DFT results

TlIn4Cl2Br3 in C2/m was studied in GGA-PBEsol, where its volume per atom equals 33 A^3/atom.
scandium(III) selenide (Sc2Se3) in R-3c, no. 167 was studied in PET-MAD-S 1.6 (machine-learned potential), where its ΔHf equals -1.9 eV atom⁻¹.
Within r2SCAN+D3(BJ), tristrontium silicate (Sr3SiO5) in I4/mcm, no. 140 is found to have a maximum phonon frequency at Γ (simulation cell) of 950.1 cm^-1.
IrPtRh2 in I4/mmm, no. 139 was studied in AM05, where its ΔHf equals 0.0 eV atom⁻¹.